We ran r²SCAN+rVV10 on the (01-12) face of AcThO<sub>2</sub>N (P-3m1) and found that its surface energy is 1.1 J/m2. When the (11-20) face of Zr<sub>2</sub>Re<sub>3</sub>Os (R-3) is calculated with r²SCAN, the surface energy is 2.9 J/m2. We ran r²SCAN on the (102) surface of LaMgSn (Pnma) and found that its surface energy is 0.8 J/m2. When the (11-21) face of YZr<sub>2</sub> (P6/mmm) is calculated with r²SCAN, the surface energy is 1.6 J/m2. When Gd<sub>3</sub>Mg<sub>2</sub>Si<sub>3</sub>O<sub>11</sub>N (I-4) is calculated with r²SCAN, the volume is 11 Å³/atom. We ran r²SCAN on K<sub>2</sub>Cu<sub>2</sub>HfTe<sub>4</sub> (C222) and found that its net magnetic moment is 0.0 μB/atom. We ran r²SCAN on the (001) face of ScZr<sub>3</sub>C<sub>3</sub>Br<sub>2</sub> (P2/m) and found that its work function is 4.5 eV. We ran HSE06 on SF<sub>6</sub> (sulphur hexafluoride) (P-3m1) and found that its theoretical least direct gap is 9.19 eV. We ran r²SCAN+rVV10 on CsY3S4 (R-3m) and found that its formation energy is -2.2 eV/atom. When CuAu<sub>7</sub>(SeO<sub>3</sub>)<sub>8</sub> (P-1) is calculated with HSE06, the theoretical band gap with spin-orbit coupling is 1.79 eV. When YGeSb<sub>2</sub> (Cmcm) is calculated with r²SCAN, the net magnetic moment is 0.0 μB/atom. We ran an optimally tuned hybrid (PBE-based) on SrAgSeF (P4/nmm) and found that its tuned share of exact exchange at short range is 29.5 % and its spread of the Wannier function that it's tuned on is 2.43 Å². When Ni5Ta4O15 (P-3) is calculated with HSE06, the formation energy is -2.3 eV/atom. We ran HSE06 on orthorhombic barium indate and found that its net magnetic moment is 0.0 μB/atom. When CaGa2O4 (Pna21) is calculated with r²SCAN+U, scaled to measurement, the energy of Mn²⁺'s emission from r2SCAN+U is 2.19 eV. We ran r²SCAN on Li2CaLuMgAlN4 (P21/m) and found that its formation energy is -1.2 eV/atom.